Calculated properties

Calculations on Ag3Zn in R-3m with PET-OMat-S (machine-learned potential) yield an atomic volume of 17.2 A^3/atom.
With PET-OMat-S (machine-learned potential), we obtain for NaAg4Sb2 in R-3m (+3% uniaxial strain along [1-100]) an atomic volume of 23.5 A^3/atom.
Calculations on PbSnCu6 in #25 with PET-MAD-S 1.6 (machine-learned potential) yield an atomic volume of 14.7 A^3/atom.
Calculations on InAg in #123 with GGA-PBEsol yield an atomic volume of 19.8 A^3/atom.